Relaxed structures from a DFT study of these cases:
- an N vacancy with added 2 H near the interface of pseudomorphic Al0.25Ga0.75N on GaN(0001)
- an N vacancy near the interface of pseudomorphic Al0.25Ga0.75N on GaN(0001)

They can include metastable forms and reference structures, such as a clean host or a free molecule. Learned potentials proposed many of the starting structures, and made any amorphous part.

A periodic cell (Al20Ga140H2N159, charge +1), relaxed in r2SCAN:
321
Lattice="12.7344 0 0 0 11.0283 0 0 0 25.7721" pbc="T T T"
N 3.184 1.837 0.675
N 6.367 1.839 0.719
N 9.549 1.838 0.674
N 12.732 1.84 0.719
N 1.589 4.594 0.72
N 4.777 4.594 0.72
N 7.957 4.594 0.718
N 11.143 4.594 0.72
N 3.183 7.354 0.719
N 6.368 7.352 0.671
N 9.549 7.354 0.718
N 12.733 7.352 0.676
N 1.592 10.107 0.72
N 4.774 10.108 0.718
N 7.96 10.108 0.717
N 11.139 10.108 0.719
Ga 1.595 0.923 1.339
Ga 4.771 0.922 1.34
Ga 7.963 0.922 1.341
Ga 11.136 0.923 1.34
Ga 3.184 3.67 1.34
Ga 9.55 3.67 1.341
Ga 1.586 6.437 1.341
Ga 4.781 6.437 1.338
Ga 7.953 6.436 1.34
Ga 11.145 6.436 1.34
Ga 6.367 9.185 1.34
Ga 12.732 9.185 1.34
Ga -0.001 3.676 1.352
Ga 6.368 3.676 1.352
Ga 3.183 9.192 1.351
Ga 9.549 9.191 1.353
N 1.593 0.93 3.293
N 4.776 0.928 3.294
N 7.963 0.928 3.296
N 11.141 0.929 3.295
N 0.001 3.685 3.304
N 3.186 3.682 3.296
N 6.371 3.683 3.301
N 9.553 3.681 3.296
N 1.591 6.444 3.296
N 4.78 6.443 3.292
N 7.959 6.441 3.294
N 11.144 6.442 3.295
N 0 9.199 3.294
N 3.185 9.201 3.3
N 6.369 9.196 3.294
N 9.551 9.199 3.303
Ga 0 1.846 3.926
Ga 3.185 1.844 3.927
Ga 6.369 1.845 3.927
Ga 9.551 1.846 3.933
Ga 1.595 4.604 3.924
Ga 4.78 4.605 3.921
Ga 7.963 4.604 3.926
Ga 11.142 4.604 3.926
Ga -0.001 7.363 3.925
Ga 3.188 7.363 3.92
Ga 6.37 7.362 3.928
Ga 9.55 7.361 3.926
Ga 1.592 10.12 3.923
Ga 4.779 10.119 3.925
Ga 7.958 10.119 3.928
Ga 11.143 10.121 3.926
N 3.186 1.848 5.882
N 0.001 1.855 5.885
N 6.371 1.853 5.883
N 9.553 1.853 5.89
N 1.599 4.613 5.884
N 4.787 4.612 5.877
N 7.967 4.61 5.883
N 11.145 4.611 5.885
N 3.193 7.375 5.875
N 6.374 7.369 5.882
N 9.551 7.369 5.883
N 12.733 7.374 5.88
N 1.594 10.13 5.879
N 4.781 10.126 5.881
N 7.959 10.127 5.885
N 11.142 10.131 5.883
Ga 1.591 0.938 6.513
Ga 4.781 0.934 6.512
Ga 7.96 0.935 6.518
Ga 11.144 0.938 6.519
Ga 0.004 3.693 6.507
Ga 3.198 3.688 6.495
Ga 6.377 3.691 6.511
Ga 9.554 3.691 6.516
Ga 7.961 6.447 6.512
Ga 1.599 6.462 6.488
Ga 4.782 6.451 6.503
Ga 11.142 6.451 6.505
Ga 0.002 9.216 6.504
Ga 3.187 9.215 6.507
Ga 6.369 9.206 6.514
Ga 9.551 9.21 6.51
N 3.211 3.689 8.45
N 1.603 6.482 8.441
N 1.585 0.949 8.475
N 4.781 0.94 8.469
N 7.96 0.94 8.477
N 11.146 0.947 8.481
N 0.013 3.708 8.476
N 6.385 3.695 8.471
N 9.56 3.695 8.477
N 7.96 6.447 8.47
N 4.785 6.457 8.459
N 11.142 6.458 8.466
N 0.002 9.23 8.459
N 3.185 9.231 8.467
N 6.368 9.21 8.472
N 9.55 9.217 8.469
Ga 1.63 4.639 9.024
Ga 3.186 1.851 9.086
Ga 6.368 1.859 9.107
Ga 9.55 1.856 9.111
Ga 12.733 1.869 9.108
Ga 4.797 4.621 9.082
Ga 7.971 4.613 9.111
Ga 11.146 4.622 9.088
Ga 0.002 7.393 9.056
Ga 3.204 7.392 9.072
Ga 6.374 7.373 9.101
Ga 9.543 7.379 9.087
Ga 1.591 10.142 9.107
Ga 4.782 10.135 9.106
Ga 7.956 10.131 9.104
Ga 11.142 10.134 9.1
N 3.175 1.846 11.046
N 4.818 4.628 11.042
N 1.692 4.686 10.968
N 3.222 7.417 11.031
N 9.538 7.38 11.043
N 12.732 7.41 11.009
N 6.358 1.859 11.068
N 9.544 1.853 11.069
N 12.716 1.897 11.094
N 7.985 4.609 11.076
N 11.148 4.635 11.07
N 6.375 7.37 11.058
N 4.782 10.141 11.066
N 7.947 10.129 11.062
N 11.138 10.132 11.058
N 1.583 10.159 11.073
Ga 3.257 3.678 11.613
Ga 0.047 3.765 11.604
Ga 11.145 6.494 11.62
Ga 1.615 6.555 11.587
Ga 4.768 0.94 11.708
Ga 7.943 0.932 11.698
Ga 11.125 0.93 11.714
Ga 1.57 0.968 11.722
Ga 6.389 3.694 11.7
Ga 9.567 3.683 11.716
Ga 7.96 6.447 11.698
Ga 4.785 6.46 11.691
Ga 3.186 9.242 11.693
Ga 6.361 9.203 11.703
Ga 9.537 9.214 11.684
Ga 12.729 9.232 11.697
Ga 1.395 4.57 13.456
N 3.136 3.664 13.613
N 1.561 6.499 13.585
N 11.161 6.649 13.584
N 3.158 9.21 13.643
N 9.498 9.186 13.633
N 11.031 0.829 13.664
N 7.917 0.914 13.662
N 1.541 0.994 13.694
N 4.689 0.955 13.671
N 9.535 3.581 13.678
N 6.344 3.685 13.651
N 7.913 6.435 13.664
N 4.788 6.454 13.654
N 6.333 9.146 13.666
N 12.73 9.172 13.662
H 11.068 5.683 13.881
Al 9.477 1.743 14.271
Ga 6.32 1.844 14.289
Al 3.127 1.87 14.28
Ga 4.733 4.605 14.278
Ga 7.961 4.583 14.297
Al 6.346 7.343 14.27
Al 0.042 7.392 14.265
Ga 3.176 7.355 14.273
Ga 9.478 7.386 14.292
Ga 11.104 10.047 14.294
Ga 1.572 10.134 14.295
Ga 4.751 10.119 14.287
Ga 7.914 10.097 14.289
Ga 12.612 1.757 14.401
Ga 11.3 3.758 14.504
H 1.669 4.517 15.443
N 3.166 1.825 16.178
N 9.539 1.802 16.172
N 6.351 1.856 16.245
N 4.787 4.557 16.239
N 7.919 4.554 16.249
N 0 7.32 16.153
N 6.354 7.329 16.165
N 3.169 7.362 16.233
N 9.541 7.355 16.236
N 1.615 10.063 16.248
N 4.732 10.074 16.243
N 7.976 10.065 16.244
N 11.179 4.515 16.293
N 11.093 10.045 16.251
N -0.001 1.78 16.368
N 1.552 4.533 16.451
Al 6.355 3.657 16.848
Ga 11.143 6.4 16.833
Al 3.177 9.167 16.848
Ga 1.612 0.872 16.905
Ga 4.759 0.9 16.857
Ga 7.941 0.894 16.861
Ga 11.103 0.86 16.9
Ga 3.231 3.615 16.927
Ga 9.512 3.632 16.886
Ga 4.771 6.417 16.856
Ga 7.938 6.413 16.857
Ga 1.579 6.455 16.893
Ga 6.352 9.161 16.854
Al 9.532 9.157 16.857
Ga 12.723 9.16 16.861
Al 12.706 3.586 16.958
N 6.358 3.657 18.738
N 3.177 9.164 18.738
N 9.538 9.163 18.743
N 4.734 0.917 18.812
N 7.98 0.916 18.812
N 11.09 0.903 18.843
N 9.539 3.611 18.826
N 12.73 3.641 18.812
N 1.553 6.433 18.831
N 4.8 6.431 18.809
N 7.917 6.429 18.808
N 11.171 6.424 18.795
N 6.357 9.13 18.807
N 12.726 9.125 18.812
N 1.632 0.905 18.851
N 3.188 3.61 18.855
Ga 6.358 1.826 19.423
Al 9.536 1.81 19.438
Ga 4.785 4.577 19.44
Ga 7.94 4.572 19.427
Ga 11.134 4.573 19.44
Ga 3.183 7.341 19.433
Al 6.36 7.333 19.418
Ga 9.544 7.332 19.418
Al 12.722 7.328 19.427
Ga 1.594 10.071 19.436
Ga 4.762 10.085 19.421
Ga 7.954 10.083 19.422
Ga 11.124 10.07 19.435
Al 3.185 1.808 19.452
Ga 12.728 1.798 19.452
Ga 1.587 4.571 19.454
N 3.181 1.82 21.329
N 9.543 1.821 21.317
N 6.362 7.337 21.303
N 12.726 7.333 21.31
N 6.362 1.862 21.376
N 12.729 1.852 21.397
N 1.557 4.561 21.396
N 4.807 4.563 21.387
N 7.92 4.561 21.377
N 11.167 4.561 21.386
N 3.18 7.374 21.381
N 9.546 7.372 21.371
N 1.619 10.067 21.385
N 4.737 10.074 21.374
N 7.986 10.074 21.374
N 11.104 10.068 21.383
Ga 1.595 0.901 21.996
Ga 4.768 0.905 21.992
Ga 7.957 0.906 21.987
Ga 11.127 0.902 21.993
Ga 3.183 3.653 21.997
Al 6.364 3.661 21.99
Ga 9.543 3.653 21.99
Al 12.728 3.659 21.991
Ga 1.58 6.425 21.992
Ga 4.78 6.424 21.99
Ga 7.947 6.422 21.983
Ga 11.141 6.422 21.991
Al 3.181 9.175 21.99
Ga 6.362 9.167 21.982
Al 9.543 9.172 21.985
Ga 12.728 9.163 21.991
N 1.624 0.929 23.945
N 4.74 0.929 23.941
N 7.99 0.93 23.938
N 11.102 0.928 23.942
N 3.182 3.628 23.945
N 9.547 3.627 23.94
N 6.365 3.667 23.877
N 12.73 3.667 23.879
N 1.554 6.446 23.942
N 4.808 6.446 23.94
N 7.921 6.445 23.935
N 11.174 6.445 23.941
N 6.364 9.141 23.934
N 12.73 9.141 23.941
N 3.182 9.182 23.877
N 9.546 9.18 23.873
Ga 6.365 1.834 24.543
Ga 12.73 1.833 24.543
Ga 1.585 4.585 24.543
Ga 4.778 4.586 24.543
Ga 7.952 4.586 24.542
Ga 11.143 4.585 24.543
Ga 3.182 7.349 24.543
Al 6.366 7.346 24.548
Ga 9.546 7.349 24.541
Ga 1.593 10.098 24.544
Ga 4.77 10.098 24.542
Ga 7.959 10.098 24.54
Ga 11.133 10.097 24.542
Al 3.182 1.829 24.552
Al 9.546 1.83 24.551
Al 12.731 7.345 24.553

A periodic cell (Al20Ga140H2N159, charge +1), relaxed in r2SCAN:
321
Lattice="12.7344 0 0 0 11.0283 0 0 0 25.7721" pbc="T T T"
N 3.181 1.839 0.671
N 6.365 1.841 0.718
N 9.549 1.84 0.673
N 12.733 1.842 0.718
N 1.587 4.596 0.717
N 4.774 4.596 0.717
N 7.955 4.596 0.719
N 11.142 4.596 0.718
N 3.181 7.356 0.716
N 6.365 7.354 0.673
N 9.549 7.356 0.72
N 12.732 7.354 0.672
N 1.591 10.11 0.715
N 4.772 10.11 0.714
N 7.959 10.11 0.719
N 11.139 10.11 0.72
Ga 1.595 0.923 1.34
Ga 4.769 0.923 1.339
Ga 7.963 0.924 1.341
Ga 11.136 0.924 1.342
Ga 3.181 3.671 1.339
Ga 9.55 3.672 1.342
Ga 1.584 6.438 1.339
Ga 4.779 6.438 1.339
Ga 7.953 6.438 1.342
Ga 11.146 6.437 1.342
Ga -0.001 9.185 1.342
Ga 3.182 9.192 1.349
Ga 6.366 9.186 1.339
Ga 6.366 3.678 1.352
Ga 12.732 3.678 1.353
Ga 9.55 9.191 1.355
N 1.599 0.919 3.296
N 4.78 0.918 3.294
N 7.969 0.919 3.297
N 11.146 0.92 3.298
N 0.004 3.674 3.305
N 3.189 3.672 3.295
N 6.375 3.675 3.303
N 9.558 3.672 3.298
N 1.594 6.432 3.296
N 4.784 6.433 3.293
N 7.965 6.432 3.299
N 11.15 6.431 3.298
N 0.005 9.185 3.298
N 3.189 9.188 3.3
N 6.374 9.187 3.294
N 9.557 9.187 3.306
Ga 0.006 1.835 3.93
Ga 3.191 1.835 3.929
Ga 6.375 1.835 3.927
Ga 9.558 1.838 3.937
Ga 1.598 4.593 3.927
Ga 4.783 4.594 3.925
Ga 7.968 4.593 3.932
Ga 11.148 4.594 3.933
Ga 0.004 7.349 3.934
Ga 3.19 7.349 3.924
Ga 9.559 7.348 3.934
Ga 6.374 7.351 3.93
Ga 1.598 10.107 3.926
Ga 4.784 10.107 3.924
Ga 7.965 10.108 3.929
Ga 11.149 10.109 3.928
N 0.014 1.833 5.89
N 3.199 1.831 5.885
N 6.384 1.833 5.883
N 9.566 1.838 5.896
N 1.604 4.588 5.885
N 4.792 4.591 5.881
N 7.978 4.589 5.891
N 11.157 4.59 5.893
N 0.009 7.344 5.893
N 3.198 7.345 5.879
N 6.382 7.348 5.885
N 9.568 7.345 5.894
N 1.606 10.103 5.883
N 4.791 10.103 5.88
N 7.973 10.106 5.886
N 11.155 10.108 5.886
Ga 1.607 0.913 6.511
Ga 4.794 0.911 6.508
Ga 7.974 0.914 6.518
Ga 11.156 0.915 6.521
Ga 0.013 3.671 6.52
Ga 3.201 3.672 6.507
Ga 6.384 3.67 6.513
Ga 9.569 3.675 6.531
Ga 1.608 6.427 6.509
Ga 4.79 6.428 6.511
Ga 7.971 6.428 6.516
Ga 11.155 6.421 6.53
Ga 0.011 9.187 6.508
Ga 3.201 9.182 6.507
Ga 6.382 9.185 6.515
Ga 9.565 9.187 6.515
N 1.617 0.908 8.472
N 4.805 0.907 8.464
N 7.983 0.912 8.477
N 11.163 0.915 8.483
N 0.023 3.666 8.487
N 3.209 3.67 8.463
N 6.392 3.668 8.473
N 9.581 3.676 8.499
N 1.614 6.423 8.466
N 4.796 6.425 8.467
N 7.974 6.426 8.473
N 11.161 6.412 8.503
N 0.015 9.185 8.463
N 3.21 9.175 8.465
N 6.389 9.182 8.472
N 9.571 9.185 8.476
Ga 0.027 1.826 9.101
Ga 3.219 1.831 9.079
Ga 6.391 1.83 9.102
Ga 9.569 1.833 9.113
Ga 1.621 4.586 9.091
Ga 4.8 4.589 9.095
Ga 7.978 4.592 9.109
Ga 11.178 4.572 9.147
Ga 0.029 7.35 9.084
Ga 3.207 7.338 9.097
Ga 6.384 7.346 9.102
Ga 9.56 7.348 9.096
Ga 1.616 10.089 9.08
Ga 4.798 10.1 9.099
Ga 7.977 10.102 9.105
Ga 11.163 10.104 9.104
N 3.233 1.828 11.03
N 0.035 7.356 11.039
N 1.625 10.073 11.033
N 0.048 1.806 11.075
N 6.395 1.83 11.06
N 9.572 1.84 11.071
N 1.644 4.587 11.053
N 4.805 4.589 11.051
N 7.981 4.597 11.067
N 3.205 7.327 11.058
N 6.383 7.344 11.059
N 9.559 7.348 11.058
N 4.8 10.096 11.06
N 7.978 10.1 11.065
N 11.169 10.107 11.069
N 11.21 4.562 11.169
Ga 1.664 0.877 11.618
Ga 11.169 6.457 11.614
Ga 4.811 0.903 11.691
Ga 7.977 0.908 11.695
Ga 11.165 0.918 11.696
Ga 3.232 3.656 11.68
Ga 6.385 3.667 11.691
Ga 9.552 3.674 11.723
Ga 1.611 6.423 11.687
Ga 4.798 6.418 11.695
Ga 7.967 6.43 11.703
Ga 0.029 9.19 11.686
Ga 3.216 9.161 11.678
Ga 6.387 9.177 11.699
Ga 9.572 9.191 11.694
Ga 0.12 3.624 11.755
N 1.875 0.772 13.565
N 11.098 0.983 13.65
N 3.216 3.608 13.641
N 6.31 3.658 13.639
N 11.205 6.615 13.591
N 3.223 9.117 13.629
N 9.583 9.2 13.648
N 4.79 0.903 13.654
N 7.962 0.894 13.658
N 9.309 3.611 13.664
H 11.473 5.636 13.742
N 1.535 6.393 13.657
N 4.813 6.426 13.66
N 7.919 6.462 13.672
N 6.378 9.136 13.661
N 0.032 9.182 13.655
H 1.012 1.197 13.897
Ga 1.582 4.489 14.209
Al 3.28 1.827 14.265
Ga 6.371 1.828 14.288
Al 9.47 1.795 14.268
Ga 12.318 2.417 14.323
Ga 4.757 4.588 14.29
Ga 7.832 4.622 14.312
Ga 3.193 7.296 14.283
Al 0.055 7.41 14.287
Al 6.353 7.352 14.275
Ga 9.512 7.375 14.306
Ga 1.66 10.018 14.289
Ga 4.792 10.082 14.28
Ga 7.958 10.087 14.285
Ga 11.18 10.151 14.286
Ga 10.828 4.109 14.663
N 3.174 1.843 16.146
N 6.345 1.881 16.245
N 9.517 1.869 16.173
N 12.715 1.932 16.22
N 1.491 4.57 16.189
N 4.758 4.582 16.243
N 3.156 7.383 16.234
N 6.34 7.358 16.169
N 9.517 7.418 16.246
N 12.706 7.369 16.166
N 1.615 10.098 16.23
N 4.729 10.09 16.235
N 7.971 10.102 16.241
N 11.103 10.12 16.238
N 7.859 4.597 16.269
N 11.041 4.643 16.456
Ga 1.574 0.944 16.809
Ga 11.117 0.952 16.845
Ga 3.135 3.671 16.836
Ga 1.556 6.435 16.835
Al 3.172 9.19 16.847
Al 9.533 9.221 16.849
Ga 4.751 0.919 16.852
Ga 7.933 0.925 16.863
Al 6.309 3.68 16.864
Al 12.683 3.716 16.899
Ga 4.756 6.44 16.858
Ga 7.919 6.456 16.873
Ga 11.104 6.51 16.904
Ga 6.35 9.188 16.855
Ga 12.722 9.208 16.857
Ga 9.416 3.67 16.98
N 6.332 3.683 18.749
N 3.164 9.197 18.732
N 9.533 9.208 18.737
N 4.718 0.945 18.802
N 7.968 0.946 18.813
N 1.597 0.953 18.774
N 11.088 0.958 18.8
N 3.147 3.649 18.79
N 12.706 3.696 18.768
N 1.533 6.457 18.792
N 4.786 6.46 18.808
N 7.905 6.465 18.821
N 11.152 6.489 18.844
N 6.348 9.16 18.807
N 12.718 9.168 18.804
N 9.496 3.641 18.887
Al 3.156 1.847 19.402
Al 9.525 1.833 19.445
Ga 6.341 1.851 19.425
Ga 12.716 1.855 19.421
Ga 1.564 4.606 19.43
Ga 4.745 4.599 19.419
Ga 11.115 4.617 19.434
Ga 3.16 7.366 19.413
Al 6.342 7.364 19.422
Ga 9.524 7.384 19.44
Al 12.721 7.371 19.426
Ga 1.582 10.124 19.407
Ga 4.749 10.113 19.417
Ga 7.943 10.114 19.423
Ga 11.12 10.121 19.417
Ga 7.9 4.611 19.457
N 3.165 1.847 21.29
N 9.535 1.838 21.322
N 6.348 7.36 21.305
N 12.724 7.363 21.308
N 6.349 1.883 21.376
N 12.719 1.883 21.371
N 1.542 4.586 21.377
N 4.785 4.582 21.371
N 7.899 4.588 21.397
N 11.155 4.588 21.383
N 3.166 7.397 21.366
N 9.531 7.402 21.386
N 1.611 10.102 21.362
N 4.726 10.098 21.368
N 7.975 10.097 21.374
N 11.096 10.099 21.37
Ga 1.584 0.931 21.979
Ga 4.749 0.93 21.977
Ga 7.946 0.927 21.99
Ga 11.124 0.928 21.989
Ga 3.165 3.673 21.982
Al 6.343 3.682 21.99
Ga 9.531 3.675 21.988
Al 12.716 3.685 21.982
Ga 1.572 6.446 21.986
Ga 4.763 6.444 21.98
Ga 11.135 6.45 21.986
Ga 7.933 6.45 21.994
Al 3.168 9.198 21.976
Ga 6.35 9.19 21.983
Al 9.536 9.202 21.987
Ga 12.723 9.194 21.98
N 1.617 0.944 23.931
N 4.729 0.944 23.93
N 7.982 0.944 23.939
N 11.1 0.943 23.939
N 3.172 3.639 23.933
N 9.54 3.641 23.939
N 6.354 3.68 23.877
N 12.724 3.681 23.871
N 1.548 6.458 23.936
N 4.8 6.458 23.933
N 7.914 6.46 23.942
N 11.168 6.46 23.937
N 3.173 9.195 23.866
N 6.357 9.155 23.934
N 9.542 9.198 23.875
N 12.726 9.157 23.933
Al 3.174 1.842 24.547
Ga 6.356 1.846 24.541
Al 9.542 1.842 24.549
Ga 12.727 1.848 24.54
Ga 1.578 4.597 24.539
Ga 4.767 4.598 24.54
Ga 7.944 4.597 24.541
Ga 11.137 4.598 24.54
Ga 3.175 7.362 24.538
Al 6.357 7.357 24.549
Ga 9.543 7.363 24.542
Al 12.726 7.358 24.548
Ga 1.588 10.112 24.537
Ga 4.761 10.111 24.536
Ga 7.954 10.111 24.542
Ga 11.132 10.112 24.543

A periodic cell (Al20Ga140H2N159, charge +1), relaxed in r2SCAN:
321
Lattice="12.7344 0 0 0 11.0283 0 0 0 25.7721" pbc="T T T"
N 0.001 1.836 0.716
N 3.184 1.834 0.669
N 6.369 1.836 0.715
N 9.552 1.834 0.672
N 1.591 4.59 0.715
N 4.779 4.59 0.714
N 7.959 4.59 0.716
N 11.146 4.59 0.716
N 0.001 7.347 0.67
N 3.185 7.349 0.714
N 6.369 7.348 0.67
N 9.552 7.349 0.717
N 1.595 10.104 0.714
N 4.775 10.104 0.712
N 7.962 10.104 0.717
N 11.142 10.104 0.717
Ga 1.598 0.917 1.336
Ga 4.773 0.917 1.334
Ga 7.966 0.917 1.337
Ga 11.138 0.917 1.339
Ga 3.185 3.666 1.336
Ga 6.37 3.672 1.349
Ga 9.553 3.666 1.339
Ga 1.588 6.431 1.337
Ga 4.783 6.432 1.336
Ga 7.956 6.431 1.34
Ga 11.149 6.43 1.339
Ga 0.002 9.178 1.336
Ga 3.186 9.185 1.345
Ga 6.369 9.18 1.336
Ga 0.001 3.671 1.35
Ga 9.552 9.184 1.35
N 1.602 0.911 3.293
N 4.784 0.912 3.29
N 7.971 0.912 3.294
N 11.148 0.911 3.297
N 0.008 3.667 3.304
N 3.193 3.668 3.292
N 6.38 3.669 3.301
N 9.561 3.667 3.296
N 1.597 6.426 3.294
N 4.788 6.427 3.291
N 7.968 6.425 3.297
N 11.153 6.423 3.296
N 0.007 9.177 3.292
N 3.193 9.182 3.297
N 6.377 9.18 3.292
N 9.558 9.178 3.303
Ga 0.009 1.828 3.926
Ga 3.195 1.83 3.921
Ga 6.378 1.829 3.924
Ga 9.558 1.833 3.931
Ga 1.602 4.587 3.925
Ga 4.787 4.588 3.922
Ga 7.973 4.587 3.932
Ga 11.152 4.586 3.931
Ga 0.007 7.342 3.931
Ga 3.194 7.342 3.921
Ga 6.379 7.344 3.928
Ga 9.562 7.34 3.932
Ga 1.6 10.097 3.918
Ga 4.787 10.101 3.92
Ga 7.968 10.101 3.926
Ga 11.151 10.098 3.922
N 0.015 1.821 5.889
N 3.204 1.828 5.876
N 6.386 1.828 5.881
N 9.563 1.834 5.889
N 1.607 4.584 5.885
N 4.797 4.585 5.878
N 7.985 4.582 5.893
N 11.163 4.581 5.892
N 0.01 7.337 5.889
N 3.202 7.339 5.877
N 6.388 7.342 5.884
N 9.572 7.334 5.893
N 1.605 10.089 5.875
N 4.795 10.099 5.877
N 7.977 10.098 5.885
N 11.155 10.091 5.879
Ga 1.618 0.898 6.489
Ga 4.797 0.908 6.505
Ga 7.974 0.907 6.516
Ga 11.147 0.898 6.497
Ga 0.019 3.663 6.514
Ga 3.206 3.668 6.502
Ga 6.389 3.666 6.513
Ga 9.576 3.668 6.535
Ga 1.609 6.427 6.508
Ga 4.796 6.422 6.507
Ga 7.977 6.421 6.519
Ga 11.16 6.412 6.533
Ga 0.012 9.176 6.51
Ga 3.204 9.178 6.501
Ga 6.384 9.18 6.512
Ga 9.564 9.173 6.516
N 1.631 0.887 8.45
N 4.803 0.91 8.461
N 7.98 0.906 8.476
N 11.142 0.886 8.455
N 0.035 3.637 8.489
N 3.214 3.669 8.457
N 6.399 3.667 8.472
N 9.597 3.67 8.506
N 1.613 6.432 8.463
N 4.804 6.422 8.463
N 7.982 6.42 8.477
N 11.17 6.396 8.505
N 0.013 9.174 8.472
N 3.213 9.179 8.46
N 6.388 9.18 8.471
N 9.567 9.164 8.479
Ga 0.021 1.772 9.005
Ga 3.215 1.834 9.072
Ga 6.39 1.83 9.098
Ga 9.568 1.825 9.107
Ga 1.625 4.591 9.084
Ga 4.805 4.589 9.095
Ga 7.989 4.586 9.111
Ga 0.021 7.338 9.107
Ga 3.217 7.342 9.082
Ga 6.391 7.343 9.102
Ga 9.572 7.327 9.112
Ga 1.617 10.076 9.082
Ga 4.801 10.104 9.095
Ga 7.977 10.095 9.105
Ga 11.153 10.084 9.104
Ga 11.204 4.56 9.162
N 12.728 1.624 10.994
N 3.211 1.85 11.03
N 1.694 4.672 11.012
N 3.251 7.381 11.04
N 1.613 10.08 11.044
N 6.386 1.839 11.056
N 9.561 1.834 11.068
H 12.592 2.62 11.13
N 4.816 4.599 11.053
N 7.998 4.591 11.068
N 0.018 7.348 11.073
N 9.566 7.328 11.078
N 6.396 7.351 11.058
N 4.806 10.124 11.056
N 7.975 10.1 11.067
N 11.143 10.074 11.069
N 11.242 4.56 11.168
Ga 1.671 0.879 11.629
Ga 4.801 0.927 11.691
Ga 7.957 0.909 11.696
Ga 11.086 0.854 11.724
Ga 3.227 3.687 11.68
Ga 6.396 3.675 11.69
Ga 9.572 3.667 11.732
Ga 4.813 6.432 11.697
Ga 7.968 6.422 11.713
Ga 11.146 6.448 11.729
Ga 1.673 6.526 11.682
Ga 0.011 9.185 11.705
Ga 3.227 9.201 11.682
Ga 6.382 9.184 11.703
Ga 9.551 9.166 11.705
Ga 0.195 4.25 12.156
N 1.777 0.841 13.583
N 3.203 3.64 13.646
N 6.33 3.671 13.638
N 3.214 9.19 13.63
N 4.749 0.935 13.652
N 7.929 0.903 13.657
N 11.018 0.918 13.671
N 9.406 3.632 13.672
N 11.186 6.371 13.703
N 1.6 6.528 13.656
N 4.818 6.451 13.66
N 7.921 6.457 13.674
N 6.364 9.149 13.664
N 9.557 9.166 13.654
N 12.724 9.151 13.669
H 0.896 1.237 13.894
Ga 1.618 4.637 14.198
Ga 6.343 1.84 14.289
Al 9.419 1.826 14.275
Al 3.235 1.858 14.273
Ga 4.771 4.607 14.288
Ga 7.879 4.613 14.303
Ga 9.545 7.334 14.309
Al 12.733 7.342 14.286
Ga 3.224 7.372 14.296
Al 6.365 7.359 14.278
Ga 1.613 10.032 14.291
Ga 4.788 10.117 14.287
Ga 7.951 10.085 14.292
Ga 11.137 10.105 14.311
Ga 10.988 4.531 14.41
Ga 12.037 2.346 14.513
N 3.157 1.845 16.152
N 9.519 1.847 16.171
N 6.34 1.881 16.243
N 1.501 4.578 16.165
N 4.771 4.585 16.24
N 3.172 7.396 16.245
N 6.349 7.359 16.17
N 12.711 7.363 16.174
N 1.608 10.095 16.231
N 4.729 10.099 16.24
N 7.971 10.097 16.245
N 12.683 1.891 16.284
N 7.883 4.587 16.257
N 9.525 7.4 16.255
N 11.092 10.094 16.257
N 11.098 4.627 16.353
Ga 1.567 0.931 16.827
Ga 3.142 3.678 16.829
Ga 1.565 6.445 16.834
Ga 4.745 0.927 16.856
Ga 7.929 0.923 16.864
Ga 11.088 0.906 16.895
Al 6.328 3.681 16.858
Ga 9.486 3.674 16.9
Al 12.692 3.715 16.883
Ga 4.766 6.443 16.859
Ga 7.928 6.444 16.868
Ga 11.119 6.48 16.896
Al 3.172 9.198 16.852
Ga 6.349 9.187 16.858
Al 9.525 9.197 16.859
Ga 12.72 9.191 16.861
N 6.34 3.68 18.743
N 3.165 9.198 18.736
N 9.531 9.198 18.745
N 1.6 0.947 18.786
N 4.718 0.945 18.804
N 7.968 0.943 18.813
N 11.082 0.942 18.829
N 3.152 3.648 18.784
N 9.517 3.639 18.839
N 12.715 3.694 18.756
N 1.541 6.454 18.79
N 4.791 6.457 18.808
N 7.907 6.458 18.817
N 11.156 6.474 18.839
N 6.348 9.158 18.809
N 12.72 9.161 18.81
Al 3.158 1.846 19.404
Al 9.522 1.841 19.437
Ga 6.343 1.85 19.422
Ga 12.717 1.853 19.417
Ga 1.569 4.603 19.426
Ga 4.754 4.596 19.414
Ga 7.921 4.599 19.433
Ga 11.121 4.606 19.428
Ga 3.166 7.364 19.412
Al 6.348 7.358 19.421
Ga 9.527 7.37 19.435
Al 12.724 7.361 19.423
Ga 1.582 10.118 19.415
Ga 4.751 10.112 19.418
Ga 7.944 10.11 19.425
Ga 11.119 10.105 19.43
N 3.167 1.844 21.291
N 9.534 1.839 21.316
N 6.353 7.356 21.304
N 12.727 7.356 21.306
N 6.352 1.878 21.373
N 12.721 1.88 21.369
N 1.546 4.581 21.374
N 4.791 4.578 21.367
N 7.908 4.58 21.381
N 11.16 4.58 21.378
N 3.17 7.394 21.366
N 9.535 7.395 21.383
N 1.613 10.097 21.368
N 4.729 10.094 21.369
N 7.978 10.093 21.376
N 11.098 10.091 21.379
Ga 1.586 0.928 21.978
Ga 4.752 0.927 21.976
Ga 7.949 0.924 21.986
Ga 11.124 0.925 21.983
Ga 3.17 3.67 21.98
Al 6.35 3.678 21.982
Ga 9.535 3.672 21.985
Al 12.721 3.68 21.98
Ga 1.576 6.441 21.983
Ga 4.768 6.439 21.977
Ga 7.937 6.441 21.987
Ga 11.138 6.442 21.982
Al 3.171 9.193 21.976
Ga 6.353 9.185 21.981
Al 9.537 9.194 21.987
Ga 12.726 9.186 21.983
N 1.62 0.939 23.93
N 4.732 0.939 23.93
N 7.986 0.938 23.937
N 11.102 0.939 23.935
N 3.176 3.635 23.932
N 9.543 3.636 23.937
N 6.359 3.675 23.87
N 12.728 3.675 23.869
N 1.552 6.452 23.934
N 4.803 6.452 23.93
N 7.918 6.453 23.937
N 11.172 6.454 23.935
N 6.36 9.149 23.933
N 12.729 9.15 23.934
N 3.177 9.189 23.866
N 9.544 9.191 23.875
Al 3.178 1.837 24.544
Ga 6.36 1.842 24.536
Al 9.545 1.837 24.547
Ga 12.729 1.842 24.537
Ga 1.582 4.591 24.536
Ga 4.773 4.592 24.536
Ga 7.948 4.592 24.538
Ga 11.141 4.592 24.537
Ga 3.179 7.356 24.535
Al 6.361 7.351 24.545
Ga 9.546 7.356 24.538
Al 12.73 7.351 24.546
Ga 1.591 10.107 24.535
Ga 4.765 10.106 24.533
Ga 7.956 10.106 24.539
Ga 11.134 10.106 24.539
